First-principles data

Sn2GeSi3N8 [R3m], zirconium-on-tin substitution (6-fold site), site fraction 1/4 by mBEEF -> calculated largest energy gap near the Fermi level 1.677 eV, calculated energy of the lowest unoccupied state relative to the highest occupied state 1.677 eV
Ag2HgBr2I2 [P2] by r2SCAN -> calculated largest energy gap near the Fermi level 1.433 eV, calculated energy of the lowest unoccupied state relative to the highest occupied state 1.433 eV